Calculated properties

In3AlGa2Sb6 (P31m) was studied in DFT (PBEsol), where its modulus of rigidity (Hill average) equals 23.51 GPa, its E_VRH equals 60.31 GPa, its maximum zone-centre phonon frequency ω_max of the modelled cell equals 288.8 cm^-1, its mixing energy relative to InGaSb2 and InAlSb2 in the P3m1 structure equals 1.307 meV per atom, its polycrystalline Poisson's ratio ν (Hill average) equals 0.282 and its Vickers hardness HV from an empirical formula equals 3.550 GPa.

Within DFT (LDA), TaTe2H (R3m) is found to have a modulus of rigidity (Hill average) of 34.17 GPa, an E_VRH of 82.55 GPa, an elastic tensor component C11 of 173.6 GPa, an elastic tensor component C12 of 40.37 GPa and an elastic tensor component C13 of 13.27 GPa.

Ru2Ni2GeSi (P4mm) was studied in MACE-MPA-0 (machine-learned potential), where its modulus of rigidity (Hill average) equals 48.12 GPa, its E_VRH equals 132.8 GPa, its elastic tensor component C11 equals 206.9 GPa, its elastic tensor component C12 equals 196.8 GPa, its elastic tensor component C13 equals 132.4 GPa and its elastic tensor component C33 equals 321.4 GPa.

Within SevenNet-l3i5 (machine-learned potential), CaSc2Au3 (P4/mmm) is found to have a modulus of rigidity (Hill average) of 24.19 GPa, an E_VRH of 66.08 GPa, an elastic tensor component C11 of 108.8 GPa, an elastic tensor component C12 of 69.06 GPa, an elastic tensor component C13 of 65.88 GPa and an elastic tensor component C33 of 120.7 GPa.